initially clean asymmetric-dimer Ge(100)-p(2×2) with Br added to a coverage of 6.3 × 10¹⁴ atoms/cm², recoil ejection of Br from the surface, primary knock-on atom Br in the topmost position, 1 Br–Ge bond to the slab, directed along the normal toward vacuum, 1.28 nm² cell, 0 K; DFT-r2SCAN; initial length of the Br–Ge bond to the surface 2.31 angstrom; QTAIM charge of the kicked Br atom prior to the kick -0.40 e